First-principles data

Compound & Space group & Method & Nearest-neighbour Zn–Zn distance [angstrom] & Ag–Zn nearest-neighbor distance [angstrom] \\
\hline
AgZn8 & I4/mmm & DFT-r2SCAN & 2.67 & 2.77 \\